DFT results

MgS in P63mc, Ag substituting for Mg (site 2 of 2), 1 in 16 | LDA (remark: doubtful: the moment doesn't fit the electron count, so bands are partly filled on this k-mesh) | total spin moment m_s of the cell: 0.776 Bohr magnetons | largest on-site spin moment: 0.171 Bohr magnetons
Sr2MgMoO6 in I4/m, neutral Mg-on-Mo antisite, 40-atom cell | PBE (remark: doubtful) | total spin moment m_s of the cell: 4 Bohr magnetons | largest on-site spin moment: 0.433 Bohr magnetons
InGa3Te4 in P3m1, Zn substituting for Ga (site 1 of 3), 1 in 12 | LDA (remark: doubtful) | total spin moment m_s of the cell: 0.000 Bohr magnetons | largest on-site spin moment: 0.000 Bohr magnetons
Cs4F2ICl in P4/m, Se substituting for Cl, 1 in 4 | RPBE | total spin moment m_s of the cell: 0.993 Bohr magnetons | largest on-site spin moment: 0.777 Bohr magnetons
trigonal AlGaB₂N₄ in No. 156, Cd substitutional on Ga, 1 in 4 | r2SCAN (remark: doubtful) | total spin moment m_s of the cell: 1 Bohr magnetons | largest on-site spin moment: 0.120 Bohr magnetons
trigonal Zn₅CaO₆ in No. 156, neutral Zn-site vacancy (site 3 of 5), 36-atom cell | r²SCAN+D3(BJ)-ATM (remark: doubtful: the moment doesn't fit the electron count, so bands are partly filled on this k-mesh) | total spin moment m_s of the cell: 1.75 Bohr magnetons | largest on-site spin moment: 0.356 Bohr magnetons
tetragonal Th₂N₂Se in No. 139, As substitutional on Se, 1 in 5 | PBEsol (remark: doubtful: the moment doesn't fit the electron count, so bands are partly filled on this k-mesh) | total spin moment m_s of the cell: 0.552 Bohr magnetons | largest on-site spin moment: 0.234 Bohr magnetons
InAlO3 in P63/mmc, N substituting for O (4-fold site), 1 in 18 | PBE+D3(BJ) | total spin moment m_s of the cell: 1 Bohr magnetons | largest on-site spin moment: 0.609 Bohr magnetons
tetragonal ReNCl₄ (rhenium nitride tetrachloride) in No. 79, Mo substitutional on Re, 1 in 4 | r²SCAN+rVV10 | total spin moment m_s of the cell: 1 Bohr magnetons | largest on-site spin moment: 0.210 Bohr magnetons
WCu₂P₂Cl₂, neutral P-site vacancy in a sheet, 28-atom cell | PBE | total spin moment m_s of the cell: 0.998 Bohr magnetons | largest on-site spin moment: 0.534 Bohr magnetons
trigonal ordered InSe₀.₇₅S₀.₂₅ in No. 156, neutral antisite In on the S sublattice, 32-atom cell | LDA (remark: doubtful) | total spin moment m_s of the cell: 0.000 Bohr magnetons | largest on-site spin moment: 0.000 Bohr magnetons
rhombohedral ordered Ge₁.₅Si₁.₅N₄ in No. 166, S substitutional on N (next to 3 Ge and 1 Si), 1 in 16 | revPBE+D3(BJ) (remark: doubtful) | total spin moment m_s of the cell: 0.092 Bohr magnetons | largest on-site spin moment: 0.047 Bohr magnetons
orthorhombic GaAlIn₂P₃As in No. 38, neutral P-site vacancy (next to 1 Al, 1 Ga and 2 In), 32-atom cell | HSE06 (remark: doubtful) | total spin moment m_s of the cell: 0.000 Bohr magnetons | largest on-site spin moment: 0.000 Bohr magnetons
In3GaO6 in R3, neutral In vacancy (site 3 of 3), 40-atom cell | PBE | total spin moment m_s of the cell: 2.997 Bohr magnetons | largest on-site spin moment: 0.432 Bohr magnetons
alpha-aluminium fluoride, neutral Al-site vacancy, 32-atom cell | LDA | total spin moment m_s of the cell: 3 Bohr magnetons | largest on-site spin moment: 0.391 Bohr magnetons
trigonal GaIn₅PAs₅ in No. 156, neutral As-site vacancy (site 5 of 5), 36-atom cell | PBEsol (remark: doubtful: the moment doesn't fit the electron count, so bands are partly filled on this k-mesh) | total spin moment m_s of the cell: 0.625 Bohr magnetons | largest on-site spin moment: 0.055 Bohr magnetons
CuAu-ordered InGaSb2 in P-4m2, neutral F interstitial, 32-atom cell | PBE0 | total spin moment m_s of the cell: 2.995 Bohr magnetons | largest on-site spin moment: 0.104 Bohr magnetons
MgCdS2 in P3m1, P substituting for S (next to 1 Cd and 3 Mg), 1 in 18 | r2SCAN | total spin moment m_s of the cell: 0.998 Bohr magnetons | largest on-site spin moment: 0.286 Bohr magnetons
tetragonal PTO, In substitutional on Pb, 25% In | LDA+U | total spin moment m_s of the cell: 0.969 Bohr magnetons | largest on-site spin moment: 0.466 Bohr magnetons
alpha-MgCl2 in R-3m, Se substituting for Cl, under +2% of biaxial strain in the (0001) plane, 6.25% Se | PBEsol+D3(BJ) | total spin moment m_s of the cell: 1 Bohr magnetons | largest on-site spin moment: 0.683 Bohr magnetons
Na3As-type sodium antimonide, Ge substitutional on Sb, 1 in 6 | r2SCAN | total spin moment m_s of the cell: 1 Bohr magnetons | largest on-site spin moment: 0.231 Bohr magnetons
BaSrTi2O6 in R3m, V substituting for Ti (site 1 of 2), 1 in 8 | r2SCAN (remark: doubtful) | total spin moment m_s of the cell: 1 Bohr magnetons | largest on-site spin moment: 0.690 Bohr magnetons
cubic RbCdF3 in Pm-3m, neutral Rb vacancy, 40-atom cell | LDA (remark: doubtful) | total spin moment m_s of the cell: 0.001 Bohr magnetons | largest on-site spin moment: 0.000 Bohr magnetons
α-titanium(III) chloride in No. 148, Cd substitutional on Ti, 25% Cd | LDA | total spin moment m_s of the cell: 2.091 Bohr magnetons | largest on-site spin moment: 0.786 Bohr magnetons